Calculated properties

formula	symmetry	case	theory	remark	result
hexagonal scandium copper zinc silicide Sc3CuZn3Si2	P-62m, No. 189	-	HSE06 hybrid DFT	doubtful: it includes the strain energy of another functional's geometry	ΔEf -0.62 eV per atom
tetragonal MgGeP2	I-42d, No. 122	In(Mg), 1 in 10	r2SCAN meta-GGA	-	substitution energy E_sub 1.80 eV
monoclinic Hg3Se2Te (010)	Cc, No. 9	13.3 Å film	HSE06 hybrid DFT	-	calculated direct gap Eg,dir 0.869 eV
trigonal lithium hafnium bromide Li2HfBr6	P-31m, No. 162	freestanding sheet, 1 layer	TM	-	electron affinity χ 3.87 eV
orthorhombic tantalum niobium molybdenum silicide TaNb2Mo2Si10 (010)	Fmmm, No. 69	8.0 Å film	r2SCAN meta-GGA	-	avg. NN distance rNN 2.519 angstrom; film thickness t from the outermost nuclear positions 6.308 angstrom; shortest interatomic distance d_min 2.512 angstrom
hexagonal Be2Hf intermetallic	P6/mmm, No. 191	(11-20)-oriented surface, 9.4 Å film	DFT-LDA	-	vacuum work function 4.40 eV
kermesite (Sb2OS2)	-	freestanding sheet, 2 layers	BLYP+D3	-	electron affinity χ 3.24 eV
tolovkite (IrSbS)	P213	(001) surface, 6.0 Å film	HSE06 hybrid DFT	-	avg. NN distance rNN 2.371 angstrom; film thickness t from the outermost nuclear positions 4.556 angstrom; shortest interatomic distance d_min 2.277 angstrom
tetragonal NbRhAl2 intermetallic	P4/mmm, No. 123	(110)-oriented surface, 4.1 Å film	r2SCAN meta-GGA	-	γ_surf 1.88 J m-2
tantalum arsenide TaAs2	-	slab cut parallel to the (101) plane, about 10 Å thick	GGA-PBEsol	-	vacuum work function 4.78 eV
orthorhombic calcium tungsten boride CaW2B6	Immm, No. 71	Cl(B) (8-fold site), 1 in 18	r2SCAN meta-GGA	-	unit-cell edge length a 3.104 angstrom; length of lattice vector b 7.352 angstrom; cell parameter along the c axis 8.542 angstrom; mean dopant-site bond length (CN = 2) 2.268 angstrom; ΔV/V (per-atom volumes) 4.201 %
triclinic silver palladium tin fluoride Ag2PdSnF8 (110)	P-1, No. 2	7.5 Å film	HSEsol	-	calculated band-gap energy 3.04 eV